At the r²SCAN+rVV10 level, RuO4 adsorbed on Ru(0001) precovered with one monolayer of H in threefold fcc hollows (1.01 nm² cell) (remark: a lower, reacted state exists; includes a rearrangement of the surface) shows a dipole moment change per cell upon adsorption (positive end outward = positive) of -0.34 e Å, a Φ(with adsorbate) − Φ(without adsorbate) of 0.60 eV and a vibrational zero-point term in the adsorption energy of 0.01 eV.
According to r²SCAN+rVV10, bis(ethylbenzene)molybdenum adsorbed on non-crystalline HfO₂ with 6.7 surface OH groups per square nanometer (1.19 nm² cell) (remark: crowded by its periodic images; one patch of a glass that a learned potential made) has a dipole moment change per cell upon adsorption (positive end outward = positive) of 0.11 e Å, a vibrational zero-point term in the adsorption energy of 0.03 eV and a harmonic-limit adsorption entropy at 250 °C, 1 bar of -190 J/(mol K).
According to r²SCAN+rVV10, tetrakis(ethylmethylamido)hafnium adsorbed on Cl-terminated α-cristobalite SiO₂(101) (4.9 Cl/nm²) (1.63 nm² cell) has a dipole moment change per cell upon adsorption (positive end outward = positive) of 0.00 e Å, a vibrational zero-point term in the adsorption energy of 0.03 eV and a harmonic-limit adsorption entropy at 250 °C, 1 bar of -219 J/(mol K).